Computed values

r²SCAN+rVV10 predicts that SrBi2Se4 (#74) has a binding energy of a hydrogen-like donor of 2.2 meV, an orbital radius of a hydrogen-like donor of 55.4 Å and a static permittivity that screens a point charge of 55.3. r²SCAN+rVV10 predicts that K3BaSrBi3S8 (#166) has a binding energy of a hydrogen-like donor of 3.4 meV, an orbital radius of a hydrogen-like donor of 41.1 Å and a static permittivity that screens a point charge of 57.3. r²SCAN+rVV10 gives HgZnIn2Ga2Sn2As2P6 (P1) a binding energy of a hydrogen-like donor of 4.3 meV, an orbital radius of a hydrogen-like donor of 118.6 Å and a static permittivity that screens a point charge of 14.2. DFT-r2SCAN gives Ca2SiO4 (dicalcium silicate) (#33) a binding energy of a hydrogen-like donor of 88.97 meV, an orbital radius of a hydrogen-like donor of 7.8 Å and a static permittivity that screens a point charge of 10.8. r²SCAN+rVV10 predicts that Li2SrCdAs2 (#164) has a binding energy of a hydrogen-like donor of 10.8 meV, an orbital radius of a hydrogen-like donor of 23.3 Å and a static permittivity that screens a point charge of 27.7. DFT-r2SCAN predicts that Ba2GaTaO6 (#225) has a binding energy of a hydrogen-like donor of 74.8 meV, an orbital radius of a hydrogen-like donor of 3.4 Å and a static permittivity that screens a point charge of 28.3. r²SCAN+rVV10 predicts that Sb4TeSe5 (#14) has a binding energy of a hydrogen-like donor of 2.0 meV, an orbital radius of a hydrogen-like donor of 64.7 Å and a static permittivity that screens a point charge of 58.3. r²SCAN+rVV10 predicts that BaMg2Sb2 (P-3m1) has a binding energy of a hydrogen-like donor of 38.4 meV, an orbital radius of a hydrogen-like donor of 12.4 Å and a static permittivity that screens a point charge of 14.3.